Calculations on the (211) surface of La2Rh2Sn (P4/mbm, no. 127) with r2SCAN (remark: perhaps lowered by a distortion) yield a surface energy of 0.9 J/m2.
Calculations on YVO4 (I41/amd, no. 141) with PBE0, of the electrons alone, at long wavelengths yield a birefringence of 0.177 and a refractive index of 1.932. Experiment gives YVO4 (I41/amd) a size of the birefringence of 0.2268 (single crystal, at 589 nm, positive uniaxial) and a refractive index of 1.97 (at 800 nm).
With r²SCAN+rVV10, we obtain for Rb2Tl4O7 (P-31m) a bulk modulus of 79 GPa.
Calculations on the (010) surface of Ag2HgGeS4 (Pc) with r²SCAN+rVV10 yield an ionization potential of 5.9 eV.
With r2SCAN, we obtain for 9R-BaGeO3 a lattice thermal conductivity along a at 300 K by the Boltzmann equation in r2SCAN of 5.05 W/(m K), a lattice thermal conductivity along b at 300 K by the Boltzmann equation in r2SCAN of 5.05 W/(m K), a lattice thermal conductivity along c at 300 K by the Boltzmann equation in r2SCAN of 5.18 W/(m K), a free path beyond which half of the heat is carried at 300 K by the Boltzmann equation in r2SCAN of 30.4 nm, a mean lattice thermal conductivity with one isotope of each element at 300 K by the Boltzmann equation in r2SCAN of 5.13 W/(m K) and a share of the heat-carrying phonons' scattering that is by four-phonon collisions at 300 K by the Boltzmann equation in r2SCAN of 6.3 %.
Calculations on PbSe2 (Fd-3m, no. 227) with HSE06 yield a theoretical least direct gap of 0.28 eV.
With r2SCAN, we obtain for cubic quadruple perovskite CdMn7O12 a shear modulus of 82 GPa and a Young's modulus of 219 GPa.
With r²SCANh, we obtain for Sr4As2O (I4/mmm, no. 139) a formation energy of -1.9 eV/atom.
Calculations on Al4SnSb2Te (I-42m, no. 121) with HSE06 yield a theoretical least direct gap of 1.73 eV.
With G₀W₀@PBEsol, we obtain for Li2LaTa2O7 (I4/mmm, no. 139) (start: PBEsol) a quasiparticle weight Z at the Fermi level by G0W0 from PBEsol of 0.548, a narrowing of the bands at the Fermi level by G0W0 from PBEsol of -84 % and an occupied bandwidth by G0W0 from PBEsol of 1.75 eV.
With r²SCAN+rVV10, we obtain for the (106) surface of Ag3InGa2Se6 (I-4, no. 82) a surface energy of 0.5 J/m2.
With r2SCAN, we obtain for CdAl4As4S (R3m) a bulk modulus of 73 GPa.